Computed values

Within HSE06@PBE, BaLaBiCl8 (C2) is found to have a computed E$_{g}$ of 4.48 eV.
Ti2CSn MAX phase (P63/mmc) (+2.25% shear strain between [0001] and [1-100]) was studied in PW91, where its computed E$_{g}$ equals 0.00 eV.